Simulation summary

1. the gas-phase dissociative ionization e⁻ + Zn(OH)(acac) → Zn(OH) + acac⁺ (rearranged) + 2 e⁻, acac: acetylacetonato: PBE0-D3(BJ)//ωB97X-D3(BJ) (remark: not checked against measurements) thermodynamic threshold energy at 0 K 12.36 eV
2. electron-attachment-induced fragmentation of vapor-phase IrCl2Br2 into IrCl2Br⁻ and neutral Br: r²SCAN-D4//ωB97X-D3(BJ) (remark: not checked against measurements; a ground state's spin is unsure) thermodynamic threshold energy at 0 K -1.13 eV
3. gas-phase ion-pair formation e⁻ + SiMe2Br2 → SiMeBr2⁺ + CH3⁻ + e⁻: CCSD(T)//ωB97X-D3(BJ) (remark: not checked against measurements) thermodynamic threshold energy at 0 K 11.00 eV
4. gas-phase ion-pair formation e⁻ + TaCl4(dmp) → TaCl3(dmp)⁺ + Cl⁻ + e⁻, dmp: 3-dimethylaminopropyl: r²SCAN-D4//ωB97X-D3(BJ) (remark: not checked against measurements) thermodynamic threshold energy at 0 K 6.27 eV